Hf4ZrS9Te (P3m1), neutral vacant sulfur site (site 8 of 9), 45-atom supercell by optB88-vdW → density of states within about 0.4 eV of the Fermi energy 0.301 states/eV per atom
FeCoPt (Imm2) by PBEsol → ν (Hill average) 0.336, isotropic aggregate VP 4.974 km/s, transverse acoustic velocity vT in polycrystalline form 2.471 km/s, θD from the mean sound velocity 356.4 K
strontium iron niobate (P21/c), neutral vacant oxygen site (site 3 of 3), 40-atom supercell, elemental reference states by HSE06 (remark: not the ground state; doubtful: it includes the strain energy of another functional's geometry) → formation energy E_f 4.63 eV
WMo2SnS8 (P-6m2), neutral antisite sulfur on the molybdenum sublattice, 48-atom supercell by rVV10 → density of states within about 0.4 eV of the Fermi energy 0.202 states/eV per atom
Sr2ZnPAs (Cmc21), (110) surface, 8.2 Å film by optB88-vdW → ionization potential 3.24 eV
Pt2CuGa (P4/mmm) by PET-OMat-S (machine-learned potential) → c44 70.45 GPa, ν (Hill average) 0.339, isotropic aggregate VP 4.270 km/s, transverse acoustic velocity vT in polycrystalline form 2.106 km/s, θD from the mean sound velocity 289.6 K
(110) MgSc3Ni2 surface (P4/mmm), 4.4 Å slab by PBEsol → WF 3.28 eV
BiSbS3 (C2/m) by HSE06+D3 → computed energy band gap 1.60 eV
bismuth monobromide (P-1), germanium-on-bismuth substitution (site 3 of 4), substitution level 1/16 by r2SCAN+D3(BJ) → computed energy gap between occupied and unoccupied states 0.131 eV
In7GaAs5Sb3 (R3m), neutral vacant arsenic site (site 3 of 5), 48-atom supercell, elemental reference states by PBEsol (remark: doubtful: it relaxed to a cell whose proportions differ from the given one's by over 8%) → formation energy E_f 2.27 eV
CsAc2F7 (Cmmm) by PET-MAD-S 1.6 (machine-learned potential) → formation energy per atom -4.15 eV per atom
aragonite CaCO3 (Pnma), (001) surface, 7.9 Å film by HSE06 → ionization potential 6.20 eV
(110) Sc2CrF8 surface (C2/m), 10.2 Å slab by r2SCAN → ionization potential 5.61 eV
chalcostibite CuSbS2 (Pnma), Pt substituting for Cu, 1 in 8 by r2SCAN → substitutional energy 1.05 eV
PdCuSn2 (P-3m1) by r2SCAN → unit cell dimension a 4.096 Å, lattice constant c 5.321 Å
V2NbTa2C5 (R-3m), N substituting for C (next to 3 Nb and 3 V), 1 in 20 by r2SCAN+D3(BJ)+SOC (remark: doubtful: the cells may differ in a second way, such as a distortion that only some of them made, so their differences needn't come from the stated change) → density of states within about 0.4 eV of the Fermi energy 0.365 states/eV per atom
BaMnS2O8 (R-3), neutral antisite manganese on the sulfur sublattice, 36-atom supercell by r2SCAN+rVV10 → net spin magnetic moment per cell 16 Bohr magnetons, largest local magnetic moment (spin contribution) 4.243 Bohr magnetons
ZnSi2O5 (Cmcm) by PBEsol → conduction-band effective mass 0.37 m_0
(010) CsGeTaS5 surface (P-1), 13.2 Å slab by HSE06 → computed energy band gap 2.09 eV; vs experiment: bulk CsGeTaS5 (triclinic): band gap = 1.99 eV
InSbSe2 (R-3m), (10-10) surface, 7.2 Å film by HSE12s → computed energy band gap 0.77 eV
thallium fluoride, (010) slab, ca. 9 Å thick, outermost thallium exchanged for potassium by HSEsol → computed direct gap Eg,dir 4.559 eV
(110) LaYAg2 surface (P4/mmm), 7.7 Å slab by PBEsol → WF 3.18 eV
WAl4 (Cm) by AM05 → density of states within about 0.4 eV of the Fermi energy 0.334 states/eV per atom
PdGeS3, gold-on-palladium substitution in a sheet, substitution level 1/4 by PBEsol (remark: doubtful) → net spin magnetic moment per cell 0.474 Bohr magnetons, largest local magnetic moment (spin contribution) 0.135 Bohr magnetons